First-principles data

crystal	case	theory	remark	work function [eV]
VWSe4	sheet, on the lattice of NbWSe4	r2SCAN+rVV10	-	5.56
ordered W0.25Mo0.75Se3	free-standing 2D crystal	revPBE	-	4.69
LuNbS6	free-standing 2D crystal	DFT (PBEsol)	-	5.87
iron thiogallate	free-standing 2D crystal, +2.25% biaxial strain in its plane	PBE+rVV10L	-	4.40
VWTe4	free-standing 2D crystal, on the lattice of TaWTe4	WC	-	5.00
FeSbSe4	sheet	DFT (r2SCAN)	not the ground state; doubtful	5.14
ReSeTe	free-standing 2D crystal, on the lattice of WSeTe	DFT (PBE)	-	4.26
WReTe4	free-standing 2D crystal	DFT (PBEsol)	-	4.39
Nb2MoReSeS7	free-standing 2D crystal	DFT (PBEsol)	doubtful	5.44
NbWS2Se2	free-standing 2D crystal, +1.5% biaxial strain in its plane	r2SCAN+rVV10	-	5.86
NbSSe	free-standing 2D crystal	AM05	doubtful	5.66
AgGaSSe	free-standing 2D crystal	DFT (PBE)	doubtful	5.32